With GGA-PBE, we obtain for SnSi<sub>2</sub>Ge<sub>3</sub> in No. 119 a formation enthalpy of 0.08 eV/atom. Calculations on cubic GeTe with PET-OMat-S (machine-learned potential) yield a formation enthalpy of -0.08 eV/atom. When GeTe (R3m) is measured, the formation enthalpy is -33.4 kJ/mol (298 K).